Calculated properties

Within r²SCAN, KSmPdO3 [C2/m] is found to have a rms displacement along one axis at 0 K (K) of 0.058 Å, a rms displacement along one axis at 0 K (Sm) of 0.033 Å, a rms displacement along one axis at 0 K (Pd) of 0.033 Å and a rms displacement along one axis at 0 K (O) of 0.059 Å.
tetragonal CuGa5S8 [No. 111] was studied in r²SCAN, where its rms displacement along one axis at 0 K (Cu) equals 0.053 Å, its rms displacement along one axis at 0 K (Ga) equals 0.043 Å and its rms displacement along one axis at 0 K (S) equals 0.051 Å.